Simulation summary

[HSE06 on r²SCAN geometries] GaAlAs2 (space group P-4m2) with 12.5% of the Ga atoms replaced by Si (1.4×10²¹ cm⁻³), ordered alloy, neutral dopants in a periodic supercell, undoped r2SCAN lattice parameters, without SOC (remark: not checked against measurements): position of the Γ conduction-band minimum relative to E_c before doping = 0.049 eV, change in Γ-valley energy upon doping, measured from the conduction band edge = -0.034 eV, conduction valley energy at k = 0.94·M (from Γ) relative to the CBM in the undoped host = 0.254 eV, variation with doping of E_c − E_CBM for the valley at 0.94 of the way from Γ to M = 0.047 eV
[LAK on r²SCAN geometries] Fd-3m germanium host with zinc impurities at 3.12% occupancy of the Ge site (1.4×10²¹ cm⁻³), periodic arrangement of neutral dopant atoms, undoped bulk r2SCAN cell dimensions, without spin-orbit coupling, E_CBM evaluated at L (remark: not checked against measurements): position of the Γ conduction-band minimum relative to E_c before doping = 0.032 eV, change in Γ-valley energy upon doping, measured from the conduction band edge = 0.022 eV, height of the valley at 0.81 of the Γ-to-X distance above the bottom of the conduction band in the pure host = 0.301 eV, Δ-valley shift with respect to the CB edge due to doping (valley at 0.81 of Γ→X) = -0.015 eV
[LAK on r²SCAN geometries] Fd-3m Ge_(1−x)O_x with x = 0.781% (3.4×10²⁰ substitutional O atoms per cm³), periodic array of neutral dopants, at the undoped r2SCAN lattice, site symmetry mm2, no spin-orbit coupling, conduction band edge taken at L (remark: not checked against measurements; another form is close in energy, and other methods may prefer it; its carriers are neither clearly free nor bound): position of the Γ conduction-band minimum relative to E_c before doping = 0.032 eV, change in Γ-valley energy upon doping, measured from the conduction band edge = -0.021 eV, height of the valley at 0.81 of the Γ-to-X distance above the bottom of the conduction band in the pure host = 0.300 eV, Δ-valley shift with respect to the CB edge due to doping (valley at 0.81 of Γ→X) = 0.029 eV